DFT results

Formula  Space group  System  Functional  Result
AuPtPd₂Sc₄  R-3m  -  DFT-r2SCAN  main component Vzz of the EFG tensor at Pt 1.46 ×10²¹ V/m²; EFG asymmetry parameter η at the Pt site 0.00
IrSrGe  P6₃/mmc  -  DFT-r2SCAN  magnitude of CQ(Ir) 263 MHz; highest pure quadrupole resonance frequency of iridium 131 MHz
C₁₂H₁₄N₂O₂S₄  P2₁/c  -  r2SCAN+rVV10 shifted to the HSE06 gap  coefficient of direct absorption for 589 nm light 11 per μm
dilithium tartrate  C222₁  -  r2SCAN+rVV10  one-dimensional rms displacement of Li atoms at 0 K 0.085 angstrom; one-dimensional rms displacement of H atoms at 0 K 0.126 angstrom; one-dimensional rms displacement of C atoms at 0 K 0.057 angstrom; one-dimensional rms displacement of O atoms at 0 K 0.068 angstrom
LaBa  P4/nmm  -  DFT-r2SCAN  EFG asymmetry parameter η at the Ba site 0.00; EFG asymmetry parameter η at the La site 0.00
AgSeCl₄  C2/c  -  r2SCAN+rVV10 shifted to the HSE06 gap  coefficient of direct absorption for 589 nm light 29 per μm
Ir₃La₄  I-43d  -  DFT-r2SCAN  main component Vzz of the EFG tensor at Ir -23.6 ×10²¹ V/m²; EFG asymmetry parameter η at the Ir site 0.00
Nb₃Sc₁₁O₂₄  P1  substitutional Mg on the Sc site, site 1a at 0.02 0.8 0.68, in the growth that favours it most  r2SCAN with HSE06 band edges  E_form (EF at midgap) 0.38 eV